compound & space group & case & method & remark & C$_{Q}$(⁹¹Zr) [MHz] & asymmetry parameter η \\
\hline
HfZrO4 & Pc & Cu on Hf's site, polar orthorhombic phase, Hf and Zr in alternate (001) planes, charge -2, spin 1/2, about C1 symmetry, nucleus: Zr with 7 O at 2.02 to 2.37 Å, 3.62 Å from the atom with the most spin & HSE06 & not checked against measurements & 26.4 & 0.07 \\